ScNbSi₂ (scandium niobium silicide) (space group Pmn2₁, #31), (100) surface, film thickness 3.7 Å by MS2 -> conduction band minimum below the vacuum level 4.10 eV
ordered InTe₀.₅S₀.₅ (space group Pmn2₁, #31) by GGA-PBEsol (remark: doubtful: the k-points may have missed a band edge, or a crossing of bands) -> electron band mass 0.22 m₀
Co-Ag compound CoAg (space group P6̄m2, #187), (112̄0) surface, film thickness 4.0 Å by GGA-PBEsol -> electron work function 4.51 eV
cobalt triantimonide skutterudite, substitutional platinum on the cobalt site, substituted fraction x = 1/8 by r²SCAN -> lattice parameter a 9.116 angstrom, average distance from the impurity site to the 6 nearest atoms 2.651 angstrom, per-atom volume change ΔV/V_0 2.130 %